Within RPBE-D3//r2SCAN+rVV10, Mo(NtBu)2(NMe2)2 adsorbed on α-cristobalite SiO2(101) with 2.4 OSiMe3 and 2.4 OH per nm² (coverage 0.61 per nm², intact) (remark: not checked against measurements; one of several forms of this termination) is found to have an electronic adsorption energy ΔE_ads, exothermic negative of -0.84 eV.
Within DFT-r2SCAN, a Ga atom (bonded to 4 O; 3.27 Å from the defect) at interstitial H (charge +1; as a hydroxyl; nearest metals Ga at 2.4 Å, Zn at 2.4 Å, In at 3.1 Å, Ga at 3.3 Å and Ga at 3.3 Å) in amorphous InGaZnO4 of low density (5.24 g/cm³) (remark: such values missed their lab check; a learned potential made the glass) is found to have a ⁷¹Ga NMR quadrupolar coupling parameter C_Q of -18.3 MHz and a quadrupole asymmetry parameter η of 0.70.
the aqueous reaction H3PO4 + SiH(OSiH3)3 → Si(OSiH3)3(OP(O)(OH)2) + H2 (undissociated molecules at 1 mol/L in pure water, no explicit solvent) was studied in PBE0-D3(BJ)/SMD//B3LYP-D4 (remark: checked against only a few measurements), where its ΔG_rxn at 25 °C equals -71.7 kJ mol⁻¹.
interstitial H near the interface of pseudomorphic Si0.5Ge0.5 on Si(001) (1.4 Å into Si, measured from interface 1, 2 Si bonds (q = +1), 1 Si bonds (q = -1)) was studied in DFT-r2SCAN (remark: one site in one model; a metastable level in HSE06; the same calculation in HSE06 missed its lab check), where its thermodynamic charge transition level ε(+1/0) referenced to the Si0.5Ge0.5 valence band maximum equals 0.18 eV.
Within r2SCAN+rVV10, wurtzite-structure GaN containing 16.7 at.% calcium and 16.7 at.% titanium relative to total cations (stress-free, Ga32Ca8Ti8N48 SQS supercell, one configuration, monodomain) (remark: this method missed its lab check) is found to have a piezoelectric strain coefficient d33 of 8.0 pm/V, a piezoelectric strain coefficient d31 of -3.4 pm/V, a piezoelectric strain coefficient d15 of -4.0 pm/V and a film piezoelectric modulus d33,f under substrate clamping, along c of 4.81 pm/V.
an isolated system of one neutral carbon atom and one neutral calcium atom (lowest-energy state found, classical scattering from the repulsive branch, as a function of c.m. collision energy) was studied in scalar-relativistic LDA (remark: not checked against measurements), where its momentum-transport cross section for collisions at 100 eV equals 1.94 Å², its momentum-transport cross section for collisions at 300 eV equals 1.10 Å², its momentum-transport cross section for collisions at 1000 eV equals 0.458 Å² and its momentum-transport cross section for collisions at 3000 eV equals 0.179 Å².
A surface Cu atom (bonded to 9 Cu, and to Si of the adsorbate; level with the adsorbate-free surface's top heavy atom) beside the adsorbed product of the step SiH4 → SiH3* + H* on bare Cu(111) (coverage 1.14 per nm²) was studied in RPBE ΔSCF on r2SCAN+rVV10 geometries (remark: its lab check passed, but had no case like this; the product may have lower forms), where its Cu 2p3/2 XPS peak position on a Fermi-referenced binding-energy scale calibrated with one measured line equals 932.92 eV and its E_B(Cu 2p3/2) − E_B(substrate Cu 2p3/2) equals 0.11 eV.
Within ωB97X-D3(BJ), the saddle point for the gas-phase SiCl4 + Al(CH3)3 → SiCl3CH3 + Al(CH3)2Cl ligand-exchange reaction (singlet-state reaction) is found to have a distance between the Si and Cl atoms of the bond being broken of 2.13 angstrom, a Mayer bond order of the breaking Si–Cl bond of 0.90, a distance between the Al and C atoms of the bond being broken of 2.04 angstrom, a Mayer bond order of the breaking Al–C bond of 0.71, a bond-forming Si···C distance of 2.42 angstrom and a Mayer bond order between the bond-forming Si and C atoms of 0.47.
*SiH3SiHSiH3 → *SiH3SiH + *SiH3 on the Si-terminated (10-12) facet of TaSi2 was studied in RPBE//rev-vdW-DF2 (remark: not checked against measurements; an adsorbate has partly split), where its energy change of the surface reaction, each species adsorbed on its own equals -0.67 eV.
Within BEEF-vdW on rev-vdW-DF2 geometries, an ordered monolayer of the thiol C12H10S (R-SH → RS* + ½ H2, R = biphenyl-4-yl) on (0001) face of bare ruthenium (remark: not checked against measurements; a small difference, which magnifies errors) is found to have an energy change per molecule added on taking the packing density from 3.17 to 3.97 per nm² (negative if energy is released) of -2.9 eV and an energy change per molecule added on taking the packing density from 3.97 to 4.54 per nm² (negative if energy is released) of -0.4 eV.
CH2C(CH)CH2 on Ru/Si-terminated RuSi(110) (CsCl prototype) was studied in optB88-vdW//rev-vdW-DF2 (remark: the same calculation in rev-vdW-DF2 missed its lab check), where its formation energy with CH4(g) and H2(g) as reference states equals 4.30 eV.
Within r2SCAN+rVV10, polar orthorhombic (Pca21) Hf0.5Zr0.5O2 with Sc on 6.25% of the cation sites, compensating vacancies on 1.56% of the O sites and uncompensated vacancies on 3.12% of the O sites (stress-free, one quasi-random Hf15Zr15Sc2O61 cell, lowest unconstrained path found for polarization reversal in 32 formula units) is found to have a V/N_cation at the transition state of 33.35 Å³ and a theoretical VBM–CBM gap (at the transition state) of 1.48 eV.